DFT results

We ran scalar-relativistic r2SCAN on a neutral Si atom interacting with a neutral Mo atom in vacuum (lowest electronic state found, positive if the Mo end is positive) and found that its μ(R = 1.8 Å) is 1.17 D, its μ(R = 2 Å) is 1.73 D and its μ(R = 2.2 Å) is 2.19 D. When a neutral O atom interacting with a neutral K atom in vacuum (lowest electronic state found, positive if the K end is positive) is calculated with scalar-relativistic r2SCAN, the μ(R = 0.35 Å) is 2.07 D, the μ(R = 0.4 Å) is 0.35 D, the μ(R = 0.45 Å) is -1.38 D, the μ(R = 0.5 Å) is 0.76 D, the μ(R = 0.6 Å) is 0.50 D and the μ(R = 0.7 Å) is -0.08 D. When gaseous MoO2(SiClF2)Cl is calculated with ωB97X-D3(BJ) (remark: a species has a lower, rearranged form), the net dipole moment is 1.57 D. When gaseous Pd(OAc)2 (name: bis(acetato)palladium) is calculated with ωB97M-V without VV10//ωB97X-D3(BJ), the net dipole moment is 0.17 D. When gaseous WF4 is calculated with PBE0-D3(BJ), the molecular dipole is 0.00 D, the highest occupied molecular orbital (HOMO) level is -7.31 eV, the computed ΔE_HOMO-LUMO is 3.95 eV, the zero-point energy, E_ZPE is 23.1 kJ mol⁻¹ and the absolute entropy at 298 K and standard pressure is 331 J/(mol K). We ran rev-vdW-DF2 on gaseous Ga(C6H15N)Cl3 (C6H15N has SMILES CCN(CC)CC) (from the crystal with space group Pna21, 4 formula units per primitive cell, hypothetical packing copied from the Al analogue, an ordered model of a disordered crystal) and found that its permanent electric dipole moment (μ) is 7.26 D, its mean Ga–Cl bond distance is 2.176 Å and its mean Ga–N bond distance is 2.099 Å. When gaseous InMe2(OtBu) (name: (tert-butoxo)dimethylindium) is calculated with ωB97M-V without VV10//ωB97X-D3(BJ), the net dipole moment is 1.97 D. When a neutral In atom interacting with a neutral Sn atom in vacuum (lowest electronic state found, positive if the Sn end is positive) is calculated with scalar-relativistic r2SCAN, the μ(R = 0.35 Å) is -0.12 D, the μ(R = 0.4 Å) is -0.18 D, the μ(R = 0.45 Å) is -0.28 D, the μ(R = 0.5 Å) is -0.36 D, the μ(R = 0.6 Å) is 0.17 D and the μ(R = 0.7 Å) is 0.25 D. When gaseous Ti(OH)4 is calculated with PBE0-D3(BJ), the permanent electric dipole moment is 0.01 D, the energy of the highest-lying occupied molecular orbital is -9.03 eV, the computed E_gap (HOMO-LUMO) is 7.89 eV, the E_ZPVE is 135.6 kJ mol⁻¹, the S°_298 is 366 J/(mol K) and the harmonic vibrational frequency of the most intense IR band is 3943 cm-1. We ran PBE0-D3(BJ) on gaseous Be(NMe2)2 and found that its permanent electric dipole moment is 0.00 D, its energy of the highest-lying occupied molecular orbital is -6.06 eV, its computed E_gap (HOMO-LUMO) is 5.78 eV, its E_ZPVE is 436.4 kJ mol⁻¹, its S°_298 is 386 J/(mol K) and its harmonic vibrational frequency of the most intense IR band is 2969 cm-1. We ran ωB97M-V without VV10//ωB97X-D3(BJ) on gaseous GeH3(NH2) (name: aminogermane) and found that its net dipole moment is 1.05 D. When gaseous InCl2 is calculated with ωB97X-D3(BJ), the net dipole moment is 2.73 D. We ran rev-vdW-DF2 on gaseous Ti(C5H4Me)2Cl2 (from the crystal with space group Pnma, 4 formula units per primitive cell, hypothetical packing copied from the Hf analogue) and found that its permanent electric dipole moment (μ) is 4.05 D, its mean Ti–Cl bond distance is 2.334 Å and its mean Ti–C bond distance is 2.408 Å. When gaseous ZnH(OH) (name: hydrido(hydroxo)zinc) is calculated with ωB97M-V without VV10//ωB97X-D3(BJ), the net dipole moment is 1.49 D. When a neutral Cl atom interacting with a neutral Te atom in vacuum (lowest electronic state found, positive if the Te end is positive) is calculated with scalar-relativistic r2SCAN, the μ(R = 0.25 Å) is 3.86 D, the μ(R = 0.3 Å) is -0.45 D, the μ(R = 0.35 Å) is 4.04 D, the μ(R = 0.4 Å) is -3.14 D, the μ(R = 0.45 Å) is -2.88 D and the μ(R = 0.5 Å) is -3.32 D. We ran scalar-relativistic r2SCAN on an isolated pair of neutral H and B atoms (lowest electronic state found, positive if the B end is positive) and found that its μ(R = 0.25 Å) is -1.34 D, its μ(R = 0.3 Å) is -1.67 D, its μ(R = 0.35 Å) is -1.94 D, its μ(R = 0.4 Å) is -2.15 D, its μ(R = 0.45 Å) is -2.31 D and its μ(R = 0.5 Å) is -2.43 D. When gaseous Y(dmp)3 (dmp: 3-dimethylaminopropyl) is calculated with PBE0-D3(BJ), the permanent electric dipole moment is 2.80 D, the energy of the highest-lying occupied molecular orbital is -4.77 eV, the computed E_gap (HOMO-LUMO) is 4.44 eV, the E_ZPVE is 1310.0 kJ mol⁻¹, the S°_298 is 690 J/(mol K) and the harmonic vibrational frequency of the most intense IR band is 2979 cm-1. When a neutral Ne atom interacting with a neutral W atom in vacuum (lowest electronic state found, positive if the W end is positive) is calculated with scalar-relativistic r2SCAN, the μ(R = 1.2 Å) is -2.19 D, the μ(R = 1.3 Å) is -3.16 D, the μ(R = 1.4 Å) is -2.66 D, the μ(R = 1.5 Å) is -2.36 D, the μ(R = 1.6 Å) is -2.20 D and the μ(R = 1.8 Å) is -2.14 D. When gaseous Si(NH2)3 is calculated with ωB97X-D3(BJ), the net dipole moment is 0.23 D. We ran scalar-relativistic r2SCAN on an isolated pair of neutral Ca and Hf atoms (lowest electronic state found, positive if the Hf end is positive) and found that its μ(R = 0.7 Å) is -0.88 D, its μ(R = 0.8 Å) is -0.07 D, its μ(R = 0.9 Å) is -0.81 D, its μ(R = 1 Å) is -0.35 D, its μ(R = 1.1 Å) is -0.06 D and its μ(R = 1.2 Å) is -0.22 D. We ran ωB97X-D3(BJ) on gaseous Al(CH2SiH2CH2SiH2OCH(CH3)2)(CH3)2 and found that its net dipole moment is 4.27 D. We ran PBE0-D3(BJ) on gaseous HfH3 and found that its permanent electric dipole moment is 0.67 D, its energy of the highest-lying occupied molecular orbital is -5.43 eV, its computed E_gap (HOMO-LUMO) is 3.48 eV, its E_ZPVE is 39.3 kJ mol⁻¹, its S°_298 is 249 J/(mol K) and its harmonic vibrational frequency of the most intense IR band is 1674 cm-1. When gaseous WF5(NEt2) (name: (diethylamido)pentafluorotungsten) is calculated with ωB97M-V without VV10//ωB97X-D3(BJ), the net dipole moment is 5.80 D. We ran PBE0-D3(BJ) on gaseous Rh(hfac)(C2H4)2 (hfac: hexafluoroacetylacetonato) and found that its permanent electric dipole moment is 2.38 D, its energy of the highest-lying occupied molecular orbital is -6.69 eV, its computed E_gap (HOMO-LUMO) is 4.06 eV, its E_ZPVE is 466.1 kJ mol⁻¹, its S°_298 is 573 J/(mol K) and its harmonic vibrational frequency of the most intense IR band is 1239 cm-1.